DFT results

| crystal | space group | functional | result |
|---|---|---|---|
| Sc₆SbAs₃P₂ | C2/m | r2SCAN | nearest neighbours (Sc–As) 2.66 Å; nearest neighbours (Sc–P) 2.66 Å; nearest neighbours (Sc–Sb) 2.83 Å |
| Rb₃Sc₃US₈ | R3̄m | r2SCAN+rVV10 | electrons per atom (filled shells, S 3p) 4.8; band centre from the valence band top (filled shells, S 3p) -2.90 eV |
| Hf6VBi2 | P-62m | r2SCAN | nearest neighbours (Hf–V) 2.65 Å; nearest neighbours (Hf–Bi) 3.04 Å |
| TiTa2Ru3 | P4/mmm | r2SCAN | nearest neighbours (Ti–Ru) 2.66 Å; nearest neighbours (Ta–Ru) 2.73 Å |
| Sr₂GaNbO₆ | C2/m | r2SCAN | gap slope with pressure 17.7 meV/GPa; calculated gap slope with log volume -3.14 eV; calculated least direct gap slope with log volume -3.16 eV; hydrostatic bulk modulus 178 GPa |
| PbAs₂Se₄ | R3̄m | r2SCAN with spin–orbit coupling | r2SCAN gap with the coupling 0.54 eV |
| Ta₂WRh | P4/mmm | r2SCAN | volume 16.4 Å³/atom |
| Y3P2S | Immm | r2SCAN | shear modulus 65.5 GPa; Young's modulus 159 GPa; Poisson ratio 0.21; density 4.47 g/cm³; hydrostatic bulk modulus 93.1 GPa; universal anisotropy index 0.49 |
| Rb₂NaCmBr₆ | Fm3̄m | r2SCAN+rVV10 | energy above hull 52 meV/atom; cohesive energy 3.56 eV/atom; density 4.29 g/cm³; net moment 7 μB per formula unit; formation energy with spin-orbit coupling -1.965 eV/atom |
| ZrCo₅B₂ | Immm | r2SCAN | elastic constant (C11) 284 GPa; elastic constant (C12) 176 GPa; elastic constant (C13) 222 GPa; elastic constant (C22) 302 GPa; elastic constant (C23) 103 GPa; elastic constant (C33) 348 GPa |
| YNiSi₃ | Cmmm | r2SCAN | permittivity at 633 nm (ε1) 7.6; permittivity at 633 nm (ε2) 21 |
| La₂Pd₂Al | C2/c | r2SCAN | elastic constant (C46) 0.4 GPa |
| Ag₂MgGaF₇ weberite | - | r2SCAN | mean Bader charge (Ag) 0.81 e; mean Bader charge (Mg) 1.80 e; mean Bader charge (Ga) 2.21 e; mean Bader charge (F) -0.80 e |
| ordered Y₃AuTe₀.₅Se₁.₅ | C2/m | r2SCAN+rVV10 | formation energy -1.58 eV/atom |
| Na6Cl5F | C2/m | r2SCAN | energy above hull 43 meV/atom; cohesive energy 3.35 eV/atom; density 2.27 g/cm³ |
| Sc3Ni2Rh | P4/mmm | r2SCAN | wavelength (dip in reflectance) 510 nm; reflectance (dip in reflectance) 31 % |